DFT results

MnGa2 (space group P4/mmm) was studied in HSE06, where its density of electronic states g(E) within roughly 0.2 eV on either side of the Fermi level equals 0.383 states/eV per atom, its spin polarization near the Fermi level equals -9.57 % and its largest on-site spin moment equals 3.866 μ_B. Li6S2Se (space group I4/mmm) was studied in r2SCAN, where its lowest optical phonon frequency at Γ (imaginary shown as negative) equals 122.0 cm-1. Within HSE12, Ba3Sn2S7 (space group I4/mmm) is found to have a calculated Eg of 0.00 eV. PdAuAgSn2 (space group P3m1) was studied in HSE06, where its calculated Eg equals 0.00 eV. Rb4PdPtH4 (space group Cmmm) was studied in optB88-vdW, where its calculated direct band gap equals 1.036 eV. RuPt (space group Pmmn) was studied in SOGGA, where its density of electronic states g(E) within roughly 0.2 eV on either side of the Fermi level equals 0.961 states/eV per atom and its average Fermi velocity equals 4.510 10⁵ m/s. Within PBE0+SOC, ordered TlGaSe1.5Te0.5 (space group R3m) (+2.4% (0001) biaxial strain, out-of-plane dimension fixed) is found to have a calculated direct band gap of 0.830 eV. Within SevenNet-0 (machine-learned potential), La2Ni8AlSi (space group Immm) is found to have a G_Hill of 47.60 GPa, a polycrystalline Young's modulus (Hill) of 126.9 GPa, a Poisson's ratio from the Hill-averaged bulk and shear moduli of 0.333, a polycrystalline longitudinal sound velocity of 5.011 km/s, an aggregate shear-wave velocity VS of 2.510 km/s and a Debye temperature (elastic) of 342.2 K. ScPt5Si (space group P4/mmm) was studied in HSE06, where its density of electronic states g(E) within roughly 0.2 eV on either side of the Fermi level equals 0.229 states/eV per atom. Within DD-r²SCANH, Bi2SiO5 (space group Cmc2_1) (uniaxial strain ∥ [100]: -3%) is found to have a calculated direct band gap of 4.606 eV. ordered ZnS0.25Se0.75 (space group P3m1) (3 GPa) was studied in PBEsol (remark: without LO-TO splitting), where its maximum zone-center phonon frequency (no LO-TO splitting) equals 331 cm-1. Within LDA, SrAl2C2 (space group P-3m1) is found to have a V/N of 13.6 Å3/atom.